First-principles data

amorphous gallium zinc oxide (Ga:Zn = 1:1 in atomic ratio) with interstitial fluorine, fluoride bridging three Zn atoms when the charge is -1, Zn–F bonds 1.97 Å, 2.08 Å and 2.25 Å long, EF at the conduction band bottom, F chemical potential taken from ½F2 by hybrid DFT (HSE06) (remark: a learned potential made the glass; not checked against measurements; one site in one model) → ΔEf (charge -1) -3.19 eV
substitutional hydrogen on an oxygen site, H_O, in amorphous indium gallium zinc oxide (In:Ga:Zn = 1:1:4), average over sites, Fermi energy at the conduction band bottom, with respect to ½O2 and ½H2 by HISS (remark: a learned potential made the glass; not checked against measurements) → ΔEf (charge +1) 3.77 eV
RhO(CH2CHCH2)_ads on rhodium (211) by r²SCAN+rVV10//rev-vdW-DF2 (remark: the same calculation in rev-vdW-DF2 missed its lab check; the slab's lower magnetic state isn't used) → energy of formation from Rh(s), CH4(g), H2O(g) and H2(g) 2.00 eV
adsorbed Al(CH3CH(CH2)CH3)I on Al3Sc(111) with mixed Al/Sc termination by rev-vdW-DF2 (remark: this method missed its lab check) → energy of formation from Al(s), CH4(g), HI(g) and H2(g) -0.04 eV
CH3C(O)O adsorbed on the Ir(111) surface precovered with 9.7 × 10^14 O atoms/cm², surface cell area 1.03 nm² by RPBE//rev-vdW-DF2 (remark: the same calculation in rev-vdW-DF2 missed its lab check on clean surfaces; the layer rearranges into a higher form than its reference, and a lower one may exist; the search may have missed a lower arrangement of the layer) → ΔEf (vs. CH4(g), H2O(g), H2(g)) 3.40 eV, ΔΔE_ads vs. clean surface (positive = weaker binding) 0.90 eV
B2 adsorbed on Si-terminated TaSi2(10-12) by r²SCAN+rVV10//rev-vdW-DF2 (remark: the same calculation in rev-vdW-DF2 missed its lab check) → formation energy w.r.t. BH3(g) + H2(g) -1.64 eV
CH2CHCC_ads on molybdenum (111) by optB88-vdW//rev-vdW-DF2 (remark: the same calculation in rev-vdW-DF2 missed its lab check) → formation energy w.r.t. CH4(g) + H2(g) 3.09 eV
fluorine interstitial in low-density a-InGaZnO4 with a density of 5.53 g cm⁻³, fluoride bridging three Zn atoms when the charge is -1, Zn–F bonds 1.96 Å, 2.09 Å and 2.18 Å long, EF at the conduction band bottom, F chemical potential taken from ½F2 by HSE06 (relaxed in HSE06) (remark: a learned potential made the glass; not checked against measurements; one site in one model; includes a lasting rearrangement of the glass) → ΔEf (charge -1) -3.67 eV
chain-C6 adsorbed on Ru(0001), chain-C6: a chain of bare carbon atoms by r²SCAN+rVV10//rev-vdW-DF2 (remark: the same calculation in rev-vdW-DF2 missed its lab check) → formation energy w.r.t. CH4(g) + H2(g) 9.84 eV
near-interface oxygen vacancy in a-SiO2/a-InGaZnO4, d = 6.4 Å from interface 1 into a-InGaZnO4, first shell 1 Ga / 1 In / 1 Zn, EF = EV (a-InGaZnO4), μ ref. O2 molecule by HISS (remark: one site in one model; not checked against measurements) → ΔEf, charge state +1 1.47 eV, ΔEf, charge state 0 4.19 eV
Ta(cyclo[CCHCHCHCH]) adsorbed on Al-terminated Al3Ta(110) by optB88-vdW//rev-vdW-DF2 (remark: the same calculation in rev-vdW-DF2 missed its lab check) → formation energy relative to Ta(s), CH4(g) and H2(g) 5.70 eV
Cl-for-O substitution in amorphous Ga-Zn oxide with 2 Ga to every 1 Zn, O site, d(Ga–O) = 1.84, 1.86, 1.87 Å in the defect-free cell, EF = E_CBM, chemical potentials from ½Cl2 and ½O2 by DFT (r2SCAN) (remark: a learned potential made the glass; not checked against measurements; one site in one model; the ion has left its site, so it's more like an interstitial near a neutral vacancy) → ΔEf (charge -1) 2.64 eV